First-principles data

Within RPBE, an ordered alloy with Zr on 1 of 16 Mo sites in Mo (space group Im-3m) (neutral Mo15Zr cell of symmetry Pm-3m, in tension along [100], other stresses relaxed) is found to have a true stress σ at a tensile strain of 1% of 3.27 GPa, a true stress σ at a tensile strain of 2.5% of 7.85 GPa, a true stress σ at a tensile strain of 5% of 14.6 GPa, a true stress σ at a tensile strain of 7.5% of 20.2 GPa, a true stress σ at a tensile strain of 10% of 24.0 GPa and a true stress σ at a tensile strain of 11.2% of 24.8 GPa. An ordered alloy with Mg substituting for 1 of 16 Ge atoms in Ge (space group Fd3̄m) (Ge₁₅Mg (F4̄3m), uncharged cell, stretched in the [111] direction with all other strains free to relax) was studied in r²SCAN, where its true stress σ at a tensile strain of 1% equals 0.90 GPa, its true stress σ at a tensile strain of 2.5% equals 2.17 GPa, its true stress σ at a tensile strain of 5% equals 4.22 GPa, its true stress σ at a tensile strain of 7.5% equals 6.37 GPa, its true stress σ at a tensile strain of 10% equals 8.48 GPa and its true stress σ at a tensile strain of 12.5% equals 10.0 GPa. Ru (space group Fm3̄m) (relaxed [100] tensile loading at a fixed hydrostatic pressure of −2 GPa, stress and strain measured from equilibrium at that pressure) was studied in PBEsol (remark: past the first instability in r2SCAN), where its true stress σ at a tensile strain of 7.5% equals 24.9 GPa, its true stress σ at a tensile strain of 10% equals 32.0 GPa, its true stress σ at a tensile strain of 12.5% equals 38.2 GPa, its true stress σ at a tensile strain of 15% equals 43.3 GPa, its true stress σ at a tensile strain of 17.5% equals 47.1 GPa and its true stress σ at a tensile strain of 20% equals 49.4 GPa.